adjacent substitutional niobium (on the tungsten site) and oxygen (on the selenium site) in free-standing monolayer 2H-WSe2 was studied in DFT-HSE06 (remark: a lower bound, as the guest's own compounds aren't counted; not checked against measurements), where its formation energy E_f (q = 0, W-rich, μ_Nb from bcc Nb, μ_O from O2 gas) equals -3.46 eV and its formation energy E_f (q = 0, Se-rich, μ_Nb from bcc Nb, μ_O from O2 gas) equals -4.44 eV.